First-principles data

compound & case & method & remark & result \\
\hline
surface-hydroxylated m-HfO2(-111) (2.3 OH_t and 2.3 OH_br per nm²) & surface Hf atom (bonded to 6 O, and to O of the adsorbate; 2.0 Å below the adsorbate-free surface's top heavy atom) beside reacted SiMe3(OMe) (split into C3H9Si (on O) and CH3O (on Hf)), coverage = 0.76/nm2 & HSE06 ΔSCF on r²SCAN+rVV10 geometries & its lab check passed, but had no case like this; its calibration, in a metal, may not carry over; other products may be lower; less sure for a transition metal in a compound & Hf 4f7/2 core ionization energy (relative to the vacuum level of the surface with no adsorbate, calibrated using one experimental peak) 21.16 eV \\
tetragonal (P42/nmc) Hf0.5Zr0.5O2 with La on 6.25% of the cation sites and compensating vacancies on 1.56% of the O sites & clamped to the polar phase's (111) plane at -3% biaxial strain, in its own lowest orientation, one quasi-random Hf15Zr15La2O63 cell & DFT (PBEsol) & not checked against measurements; the tetragonal cell is distorted, and is tetragonal only on average & mean optical dielectric constant 5.11 \\